Simulation summary

## Pd2AuCu (space group P4/mmm)
DFT-PBEsol results
minimum optical phonon frequency ω_min at the Γ point (imaginary modes negative): 118.8 1/cm

## Sn2GeSi5 (space group R3m)
DFT (LDA) results
theoretical electronic band gap: 0.00 eV

## TlPN2 (space group Fd-3m), on the lattice of CsPN2
hybrid DFT (HSE06) results
average nearest-neighbor distance: 2.020 Å
mean distance d_avg of the 20 nearest atoms from the Tl site: 3.204 Å

## PbHg5Se2Te4 (space group Cm), at 2 GPa
HISS results
theoretical direct band gap: 0.931 eV

## RuIrCu (space group P4/nmm)
PET-OMat-S (machine-learned potential) results
formation energy per atom: 0.04 eV/atom

## SrBeSbH (space group P3m1)
DD-PBE0 results
theoretical electronic band gap: 1.98 eV

## BaInGa3 (space group I-4m2)
hybrid DFT (HSE06) results
volume: 24.5 Å^3/atom

## Si2CN4 (space group Aea2), -1% biaxial strain in the (001) plane
DFT (r2SCAN) results
remark: without LO-TO splitting
highest optical phonon frequency at Γ: 2363 1/cm

## ZrTi2Pt3Si3 (space group P3m1)
hybrid DFT (HSE06) results
minimum optical phonon frequency ω_min at the Γ point (imaginary modes negative): 78.13 1/cm

## BeCd3Se2Te2 (space group Cmm2)
LAK results
remark: doubtful: it includes the strain energy of another functional's geometry
formation energy per atom: -0.62 eV/atom

## Mg2BeHg3Se3Te3 (space group Cm)
DFT-PBEsol results
Hill-averaged shear modulus GH: 15.61 GPa
VRH-averaged elastic modulus E: 41.90 GPa
ν (Hill average): 0.342
polycrystalline longitudinal elastic wave velocity vl: 3.233 km/s
shear sound speed (polycrystalline): 1.583 km/s

## PbZn3Se3Te (space group Pmm2)
DFT-PBEsol results
theoretical electronic band gap: 0.70 eV